First-principles data

When an ultrathin sheet of HfSn3Se2S6 is calculated with r²SCAN (remark: doubtful: it includes the strain energy of another functional's geometry), the ΔE_mix vs. isostructural 2D HfSn3Se8 and 2D HfSn3S8 is 7.645 meV atom⁻¹.
We ran HSE06@PBE on a neutral S vacancy in Sb2SSeI2 in Pmn21 (24-atom cell) and found that its calculated largest gap near EF is 1.913 eV and its calculated ε(lowest unoccupied) − ε(highest occupied) is 1.913 eV.
When K2TlLi3I3Br3 in Cm is calculated with PBEsol, the crystal density is 4.261 g/cm^3, the mean NN distance is 2.979 Å, the lattice constant a is 7.458 Å, the cell length b is 12.92 Å, the cell length c is 7.873 Å and the ∠(a, c) of the conventional cell is 108.4 deg.
When potassium lutetium tetrafluoride(11-20) in R-3m (5.9 Å thick layer) is calculated with PET-MAD-S 1.6 (machine-learned potential), the specific surface energy is 0.46 J/m².
We ran PBEsol on Mn3FeTe4(10-10) in P-3m1 (10.6 Å thick layer) and found that its mean NN distance is 2.634 Å, its height difference between the highest and lowest nuclei in the film is 9.642 Å and its separation of the closest pair of atoms is 2.453 Å.
As measured, Cu (Fm-3m) has a mean surface energy of 1.67 J/m². We ran PBE on the (110) surface of Cu in Fm-3m (3.9 Å film) and found that its specific surface energy is 1.52 J/m².
When Hf3Zr3N6SO2 in Cm is calculated with MACE-MPA-0+D3(BJ) (machine-learned potential), the GH is 70.81 GPa, the polycrystalline Young's modulus (Hill) is 188.8 GPa, the maximum zone-centre phonon frequency ω_max of the modelled cell is 689.7 cm⁻¹, the E_mix (ref. HfZrN2O and HfZrN2S, both Cm) is 42.16 meV atom⁻¹, the polycrystalline Poisson's ratio ν (Hill average) is 0.333 and the speed of sound (longitudinal, polycrystalline) is 5.811 km s⁻¹.
When AgAl3(001) in C2/m (9.9 Å thick layer) is calculated with vdW-DF-cx (remark: doubtful), the electronic DOS in a window of about ±0.2 eV centered on the Fermi energy is 0.364 states/eV per atom.
We ran PET-MAD-S 1.6+D3(BJ) (machine-learned potential) on an ultrathin sheet of ordered SnSe0.25S1.75 and found that its heat of formation is -0.51 eV/atom.
When GeSi2N4 in Pm is calculated with MACE-MPA-0 (machine-learned potential), the heat of formation is -0.79 eV/atom.
We ran PBEsol on B3C6P2N in P1 and found that its electron effective mass m* is 0.80 m_e.
When the (110) surface of TiVSi4 in F222 (6.1 Å film) is calculated with PBE, the electronic DOS in a window of about ±0.2 eV centered on the Fermi energy is 0.871 states/eV per atom.
In the lab, VPO5 (phase not stated) shows a formation enthalpy of -1658.5 kJ/mol, or -2.4556 eV/atom (298 K). When vanadium oxyphosphate in C2/m is calculated with MS2 (remark: doubtful: it includes the strain energy of another functional's geometry), the heat of formation is -2.31 eV/atom.
We ran PBE on the (101) surface of Co2B in I4/mcm (8.1 Å film) and found that its electronic DOS in a window of about ±0.2 eV centered on the Fermi energy is 1.189 states/eV per atom, its spin polarization near the Fermi level is -57.77 % and its maximum local spin moment is 1.286 μB.
We ran PBE+D3(BJ) on Br substituting for Se (site 2 of 3) in InGa3TeSe3 in P3m1 (1 in 12) and found that its ΔE_sub is 0.32 eV.
We ran r2SCAN+rVV10 on an ultrathin sheet of boron nitride in P-6m2 (1L) and found that its ionization energy is 6.04 eV.
We ran vdW-DF-cx on Ta2NbGe6(001) in C222 (6.8 Å thick layer) and found that its calculated electronic band gap is 0.00 eV.
When In2AlP3 in Cc is calculated with r²SCAN, the heat of formation is -0.49 eV/atom.
Experimentally, bulk MgSe (zinc blende, F-43m) has a band gap of 4.05 eV (300 K). We ran PBE on zinc-blende magnesium selenide(110) in F-43m (12.6 Å thick layer) and found that its calculated minimum direct band gap is 2.797 eV.
We ran r²SCAN on HfSiC2 in P1 and found that its calculated largest gap near EF is 0.954 eV and its calculated ε(lowest unoccupied) − ε(highest occupied) is 0.954 eV.
We ran r²SCAN on the (10-10) surface of breithauptite (nickel antimonide) in P63/mmc (3.4 Å thick layer) (remark: doubtful: it includes the strain energy of another functional's geometry) and found that its specific surface energy is 0.88 J/m².
When BaPCl in Cc is calculated with PBEsol, the V/N is 29.5 A^3/atom.
We ran PBEsol on the (010) surface of PtPdTe4 in P21/c (9.9 Å film) and found that its mean NN distance is 2.679 Å, its height difference between the highest and lowest nuclei in the film is 8.391 Å and its separation of the closest pair of atoms is 2.655 Å.
When Ga2GeTe in R3m is calculated with LDA, the V/N is 25.5 A^3/atom.